GGA-PBEsol predicts that MgPtPd2 (P4/mmm) (-1% biaxial strain in the (001) plane) has a density of states within about 0.2 eV of the Fermi level of 0.995 states/eV per atom, a mean Fermi velocity of 3.784 10⁵ m/s, an energy relative to the unstrained cell of 1.261 meV/atom and a mean in-plane stress, positive in tension of -1.534 GPa.